DFT results

DD-PBE0 on HSE06 geometries predicts that a vacancy of Y next to interstitial H in cubic Y2O3 (Ia-3) (charge -1, spin 1/2, on the Y site with 6 O at a mean 2.28 Å, about C1 symmetry, nucleus: Y with 6 O at 2.21 to 2.35 Å, 2.34 Å from the atom with the most spin) (remark: this charge is never the stable one) has a spin density integrated over the atom's Voronoi cell of -0.007 electrons.
DD-PBE0 on HSE06 geometries predicts that Hf on Al's site next to Hf on Al's site in wurtzite AlN (P63mc) (charge -1, spin 1/2, about Cs symmetry, nucleus: Hf with 5 N at 2.04 to 2.93 Å, part of the defect and with the most spin, mean of 2 alike) (remark: hardly checked against measurements for such a metal; the orbital term is left out, and may be large; the isotropic part lacks core polarization) has a ¹⁷⁷Hf isotropic hyperfine parameter a_iso of 1.73 MHz and a ¹⁷⁷Hf anisotropic hyperfine parameter b (A∥ = a + 2b) of -6.87 MHz.
DFT (r2SCAN) predicts that an O atom (bonded to 1 In and 3 Zn; 3.14 Å from the defect) at an O vacancy holding two H (charge 0; as two H on metals; the missing O was bonded to 2 In and 2 Zn; nearest metals Zn at 2.1 Å, Zn at 2.1 Å, In at 2.2 Å, In at 2.8 Å and Zn at 3.2 Å) in amorphous In-Zn oxide (In:Zn = 1:5) (remark: such values missed their lab check; a learned potential made the glass) has a ¹⁷O C_Q of -1.58 MHz and a quadrupolar asymmetry parameter ηQ of 0.54.
r2SCAN with HSE06 band edges predicts that Ba on the B site in zincblende boron arsenide (remark: such peaks were too low in GaN; this method missed its lab check on levels) has a peak photon energy emitted if hole capture by the -1 charge state is radiative of 0.88 eV.
rev-vdW-DF2 predicts that Co(CO)4_ad on the CoSi(100) facet terminated by both Co and Si and already bearing N(CH3)2 at a surface density of 2.6 nm⁻² (lateral cell area: 1.17 nm²) (remark: this method missed its lab check on clean surfaces; an adsorbed state may be short-lived; it may split as it lands) has a chemisorption or physisorption energy (negative if bound) of -2.75 eV.
DD-PBE0 on HSE06 geometries predicts that F at an interstitial site paired with Nb on the Hf site in monoclinic hafnia (Q = -2, S = 1, ~C1) has a net unpaired spin on all fluorine atoms combined of 0.01 electrons, a net unpaired spin on all hafnium atoms combined of 0.10 electrons, a net unpaired spin on all niobium atoms combined of 1.47 electrons and a net unpaired spin on all oxygen atoms combined of 0.42 electrons.
r2SCAN-D4/SMD//B3LYP-D4 predicts that scission of the Si-O bond of Si(CH2CH2CF3)(CH3)2-OSiH3 by water in aqueous medium, with Si(CH2CH2CF3)(CH3)2-OSiH3 a cluster model of a silylated oxide or low-k film (3 additional explicit water molecules, pure water, associative mechanism) (remark: this method missed its lab check; the change with temperature is unreliable) has a log10 k (Eyring, per bond, k in s⁻¹, 80 °C, pure water) of -9.8 and a log10 k (Eyring, per bond, k in s⁻¹, 160 °C, pure water) of -7.3.
HSE06 (relaxed in HSE06) gives Cl_O in amorphous Ga-Zn oxide (Ga:Zn = 2:1) (EF − E_CBM = 0, vs. ½Cl2 and ½O2) (remark: a learned potential made the glass; not checked against measurements; some of its traps are shallow in r2SCAN, and may ionise in a larger cell) a standard deviation of the formation energy over sites, charge state -1 of 0.47 eV.
RPBE//rev-vdW-DF2 gives the reaction H2* + Cl* → HCl* + H* on Si-terminated Mo3Si(110) precovered with 8.9 Cl per nm² (1.35 nm² cell) (remark: the layer rearranges into a higher form than its reference, and a lower one may exist; the barrier may be too low, as DFT didn't follow the whole path; it binds differently on the clean surface) a transition-state destabilisation relative to the clean surface, both energies referenced to the gas (positive = less stable) of 2.00 eV.
r2SCAN+rVV10//rev-vdW-DF2 predicts that the reaction MoH2Cp2* → MoH2(Cp)* + (Cp)* on Mo(321) precovered with 6.6 CO per nm² (lateral cell area: 1.67 nm²) (remark: the same calculation in rev-vdW-DF2 missed its lab check on clean surfaces' barriers; the barrier may be too high, as the path starts above the reactants' lowest state) has an ETS relative to the gas-phase reactant of -3.24 eV and a transition-state destabilisation relative to the clean surface, both energies referenced to the gas (positive = less stable) of 1.82 eV.
r2SCAN+rVV10 predicts that the reaction N-SiH2Me* + NH3 → N-SiHMe(NH2)* + H2 (co-reactant's ligand exchange; following N-H* + SiH3Me → N-SiH2Me* + H2; the grafted Si is bonded to one NH of the surface) on NH2/NH-terminated β-Si3N4(0001) (6.0 and 6.0 nm⁻², respectively) (lateral cell size 1.50 nm²) has a highest occupied level of the slab relative to the vacuum level before the reaction of -4.44 eV, an E_LUMO − E_vac of the slab before reaction of -0.59 eV and a surface-normal dipole of the simulation cell at the TS minus that of the surface before reaction (positive outwards) of -0.47 e Å.
HSE06 on r2SCAN geometries gives an O atom (bonded to 3 In and 1 Ga; 2.41 Å from the defect) at an O vacancy holding one H (charge +1; as H on metal; the missing O was bonded to 1 In and 2 Ga; nearest metals Ga at 1.9 Å, In at 2.2 Å, Ga at 2.4 Å, Ga at 2.9 Å and Ga at 3.5 Å) in amorphous In-Ga oxide (In:Ga = 1:1) (remark: such values missed their lab check; a learned potential made the glass; the sign means little, as η is near 1) a ¹⁷O C_Q of -2.98 MHz.